Relaxed structures from a DFT study of hexafluorobutadiene adsorbed on bare GaAs(110)

They can include metastable forms and reference structures, such as a clean host or a free molecule. Learned potentials proposed many of the starting structures, and made any amorphous part.

A slab (As30C4F6Ga30), relaxed in r2SCAN+rVV10 with the first 24 atoms held:
70
Lattice="11.9803 0 0 0 11.2952 0 0 0 29" pbc="T T F"
As 1.997 1.584 5
As 5.99 1.583 5.001
As 9.984 1.584 5
As 1.997 7.231 5
As 5.99 7.231 5
As 9.984 7.231 5
Ga 0 0.397 5.671
Ga 3.993 0.396 5.671
Ga 7.987 0.396 5.671
Ga 0 6.044 5.671
Ga 3.993 6.044 5.671
Ga 7.987 6.044 5.671
Ga 1.996 2.787 7.159
Ga 5.99 2.787 7.159
Ga 9.984 2.787 7.159
As 0 4.211 7.239
As 3.993 4.21 7.239
As 7.987 4.21 7.239
Ga 1.997 8.434 7.158
Ga 5.99 8.434 7.159
Ga 9.984 8.434 7.158
As 0 9.858 7.238
As 3.994 9.858 7.238
As 7.987 9.858 7.238
As 2.003 1.409 9.205
As 5.99 1.419 9.227
As 9.975 1.422 9.233
Ga 7.988 5.632 9.236
Ga 4.007 5.665 9.219
Ga 11.97 5.672 9.22
As 1.999 7.092 9.242
As 6.005 7.083 9.227
As 9.968 7.085 9.224
Ga 7.98 11.276 9.243
Ga 11.97 11.29 9.232
Ga 4.01 11.266 9.269
Ga 2 2.936 11.123
As 4.042 4.231 11.2
As 7.974 4.196 11.229
As 11.943 4.239 11.209
As 11.978 9.823 11.212
As 7.977 9.855 11.25
Ga 5.993 2.734 11.311
Ga 9.974 2.779 11.297
Ga 2.032 8.42 11.346
Ga 5.982 8.411 11.314
Ga 9.965 8.417 11.306
As 4.013 9.861 11.275
Ga 11.796 0.313 12.797
Ga 7.955 0.397 12.825
Ga 0.003 6.045 12.805
Ga 3.995 6.027 12.811
Ga 7.984 6.033 12.798
As 2.027 1.343 12.965
Ga 4.149 0.061 13.196
As 6 1.614 13.483
As 9.94 1.615 13.504
As 1.999 7.201 13.487
As 5.994 7.217 13.479
As 9.98 7.226 13.467
F 2.778 3.6 14.385
C 2.091 2.426 14.651
F 2.223 10.127 14.905
F 0.83 2.836 14.994
C 3.467 10.747 15.027
F 4.287 9.824 15.608
C 2.735 1.794 15.837
C 3.308 0.593 16.006
F 2.723 2.629 16.886
F 3.826 0.353 17.209
